According to PET-OMat-S (machine-learned potential), monoclinic Mn$_{3}$MgSeTe$_{3}$ (space group C2, monoclinic) has a bulk modulus of 39 GPa.

At the HSE06 level, tetragonal AlInScY (space group P4mm, tetragonal) shows a bulk modulus of 68 GPa.

At the PET-MAD-S 1.6 (machine-learned potential) level, tetragonal InCd$_{2}$AgSe$_{4}$ (space group I-42m, tetragonal) shows a bulk modulus of 47 GPa.

At the PET-MAD-S 1.6 (machine-learned potential) level, monoclinic HfSn$_{2}$GeN$_{4}$ (space group Cm, monoclinic) shows a bulk modulus of 99 GPa.

At the GGA-PBEsol level, AlB4N5 (space group Imm2) shows a bulk modulus of 330 GPa.

According to GGA-PBEsol, tetragonal Ga$_{4}$P$_{2}$AsSb (space group I-42m, tetragonal) has a bulk modulus of 70 GPa.

At the PET-OMAD-S (machine-learned potential) level, cubic SnInTi$_{6}$ (space group Pm-3, cubic) shows a bulk modulus of 109 GPa.

According to GGA-PBEsol, Sc3Se2O2 (space group C2/m) has a bulk modulus of 95 GPa.

At the MACE-MPA-0 (machine-learned potential) level, trigonal Sc$_{2}$LaNSe$_{2}$ (space group P-3m1, trigonal) shows a bulk modulus of 90 GPa.

According to GGA-PBEsol, SnPbGe10 (space group Cm) has a bulk modulus of 58 GPa.

According to MACE-MPA-0 (machine-learned potential), orthorhombic PtIrSr$_{2}$CN (space group F222, orthorhombic) has a bulk modulus of 88 GPa.

According to GGA-PBEsol, orthorhombic Mo$_{9}$W$_{2}$Nb (space group Immm, orthorhombic) has a bulk modulus of 279 GPa.

According to r²SCAN, tetragonal NiFe$_{3}$Ti$_{8}$ (space group P422, tetragonal) has a bulk modulus of 150 GPa.

According to GGA-PBEsol, FeRhCu4 (space group Amm2) has a bulk modulus of 185 GPa.

At the GGA-PBEsol level, Fe2PdAl3 (space group P-3m1) shows a bulk modulus of 187 GPa.

According to GGA-PBEsol, VRh2Ir (space group P4/mmm) has a bulk modulus of 310 GPa.